compound; space group; system; theory; remark; r_min(Si–O), charge state q = +2 [angstrom]
inverse spinel Zn₂SnO₄; P4₁22, No. 91; point defect Siᵢ; DD-RSH-CAM; this charge state isn't settled; 1.61